DFT results

Task: estimate the harmonic transition-state theory on optB88-vdW//rev-vdW-DF2 result for hydrogen loss from EtCp on Ru(10$\bar{1}$1) (EtCp_ad → cyclo[C(CHCH$_3$)CHCHCHCH]_ad + H_ad) (remark: the same calculation in rev-vdW-DF2 missed its lab check on barriers).
Answer: log10 of the forward rate constant in s⁻¹ at 200 °C 13.0, log10 of the forward rate constant in s⁻¹ at 300 °C 13.1, log10 of the forward rate constant in s⁻¹ at 400 °C 13.1 and log10 k$_b$ (s⁻¹ per site, unit coverages) at 300 °C 7.3

Task: estimate the harmonic transition-state theory on RPBE//rev-vdW-DF2 result for the loss of the CH$_3$N(CH$_3$)CH$_2$C(CH$_3$)O ligand from Ni(CH$_3$N(CH$_3$)CH$_2$C(CH$_3$)O)* to give Ni* + CH$_3$N(CH$_3$)CH$_2$C(CH$_3$)O* on the Si termination of NiSi$_2$(111) (remark: the surface itself rearranges; an earlier saddle may be higher).
Answer: log10 of the forward rate constant in s⁻¹ at 200 °C 8.0, log10 of the forward rate constant in s⁻¹ at 300 °C 8.9, log10 of the forward rate constant in s⁻¹ at 400 °C 9.5 and log10 k$_b$ (s⁻¹ per site, unit coverages) at 300 °C 10.4

Task: estimate the harmonic transition-state theory on r2SCAN+rVV10//rev-vdW-DF2 result for AlH$_2$Cl* → AlHCl* + H* on Cu(111) (remark: the same calculation in rev-vdW-DF2 missed its lab check on barriers).
Answer: log10 of the forward rate constant in s⁻¹ at 200 °C 12.8, log10 of the forward rate constant in s⁻¹ at 300 °C 12.9, log10 of the forward rate constant in s⁻¹ at 400 °C 12.9, log10 k$_b$ (s⁻¹ per site, unit coverages) at 300 °C 11.5 and log₁₀ of the surface reaction probability per collision from the gas phase at 300 °C 0.0

Q: What does harmonic transition-state theory on r2SCAN+rVV10//rev-vdW-DF2 give for the reaction C2H2* + O* → CHC* + OH* on Rh(111) (remark: the same calculation in rev-vdW-DF2 missed its lab check on barriers; the slab's lower magnetic state isn't used)?
A: The lg(k$_f$/s⁻¹) at 200 °C, site-normalised, unit coverages is -3.9, the lg(k$_f$/s⁻¹) at 300 °C, site-normalised, unit coverages is -0.8, the lg(k$_f$/s⁻¹) at 400 °C, site-normalised, unit coverages is 1.4 and the log10 k$_b$ (s⁻¹ per site, unit coverages) at 300 °C is 2.4.